First-principles data

rubidium copper indium fluoride (Rb3Cu2InF9) (C2/m) | r²SCAN+U | In 5p electron count per atom (filled states): 0.5 | DOS-weighted average of E − EF over occupied In 5p states: -6.78 eV | F 2p electron count per atom (filled states): 5.7 | DOS-weighted average of E − EF over occupied F 2p states: -5.21 eV
magnesium iron germanide (Mg2FeGe2) (C2/m) | r2SCAN | ħω_p: 1.97 eV | root-mean-square Fermi velocity: 2.96 ×10⁵ m/s | electrical resistivity times electron MFP: 40.4 ×10⁻¹⁶ Ω m² | minimum plasma frequency: 1.88 eV | ħω_p (max): 2.07 eV | figure of merit ρλ along the optimal transport axis: 37.7 ×10⁻¹⁶ Ω m²